formula; symmetry; method; remark; p type limit above valence band [eV]; n type limit below conduction band [eV]
CaAl2Si2-type BaCd2As2; -; r2SCAN+rVV10 with HSE06 band edges; -; -0.57; -0.28
SrSnSi3O9; P-6c2; r2SCAN with HSE06 band edges; only lower bounds; 1.52; 0.63
Cd3ZnTe4; I-42m; r2SCAN+rVV10 with HSE06 band edges; -; -0.35; -0.10
calcium gallium sulfide (CaGa2S4); Fddd, #70; r2SCAN with HSE06 band edges; -; 0.21; 1.07
Ag2Al2TeS3; C2, #5; r2SCAN with HSE06 band edges; -; 0.29; 0.95
magnesium platinum oxide (Mg2Pt3O8); C2/m, #12; r2SCAN with HSE06 band edges; -; -0.35; 1.36
BiCu3S3; P212121; r2SCAN with HSE06 band edges; -; 0.06; 0.79
ZnAlSbTe; R3m; r2SCAN+rVV10 with HSE06 band edges; -; 0.03; 0.78
Cu2B2SeS3; C2; r2SCAN with HSE06 band edges; -; -0.68; 1.70
Y3CuSiS7; P6_3, #173; r2SCAN with HSE06 band edges; -; 0.03; 0.62
orthorhombic GeS; -; r2SCAN+rVV10 with HSE06 band edges; -; -0.30; 0.60
silver mercury tin selenide (Ag2HgSnSe4); Pmn2_1, #31; r2SCAN+rVV10 with HSE06 band edges; -; 0.17; -0.22
strontium tin sulfide (SrSnS3); Pnma, #62; r2SCAN with HSE06 band edges; -; 0.31; -0.22
RbGe3As3; Pnma; r2SCAN+rVV10 with HSE06 band edges; -; 0.25; 0.34
magnesium mercury cadmium selenide (MgHgCd2Se4); I-42m, #121; r2SCAN+rVV10 with HSE06 band edges; -; 0.13; -0.30
MgCd4Se5; I-4; r2SCAN+rVV10 with HSE06 band edges; -; 0.01; -0.67
gallium aluminum nitride (Ga3AlN4); P-43m, #215; r2SCAN with HSE06 band edges; -; 0.18; -1.17
HoPdBi; F-43m; r2SCAN with HSE06 band edges; -; -1.59; -0.75
10H-ZnS; P63mc; r2SCAN with HSE06 band edges; -; -0.34; 0.17
elpasolite Cs2NaErCl6; -; r2SCAN+rVV10 with HSE06 band edges; only lower bounds; 0.46; 0.76
BaSi6N8; Imm2; r2SCAN with HSE06 band edges; only lower bounds; 0.57; 0.05
rock-salt PbSe; Fm-3m; r2SCAN+rVV10 with HSE06 band edges; -; -0.74; -0.30
hafnium tin oxide (HfSnO4); Cmmm, #65; r2SCAN with HSE06 band edges; -; 0.64; -0.37
Ca5Ge3O11; P-1; r2SCAN with HSE06 band edges; only lower bounds; 1.26; 0.83
columbite-type MgV2O6; -; r2SCAN with HSE06 band edges; -; 1.88; 0.58
Mg2AsN3; Cmc2_1, #36; r2SCAN with HSE06 band edges; -; 0.73; 0.42
ZnTe; F-43m; r2SCAN+rVV10 with HSE06 band edges; -; -0.62; 0.52
BiInTe2; R3m; r2SCAN+rVV10 with HSE06 band edges; The perfect crystal gains by a distortion that a defect or a carrier set off in another calculation, so it is probably unstable at 0 K, and these numbers are for the undistorted form; -0.54; 0.71
GeP2; Pbam, #55; r2SCAN+rVV10 with HSE06 band edges; -; 0.42; 0.34
strontium calcium oxide (SrCa4O5); C2/m, #12; r2SCAN with HSE06 band edges; only lower bounds; 0.05; 0.01
Ge2ON2; Cmc21; r2SCAN with HSE06 band edges; -; 1.77; 0.05
copper gallium aluminum selenide (Cu2GaAlSe4); I-42m, #121; r2SCAN with HSE06 band edges; -; -0.34; 0.46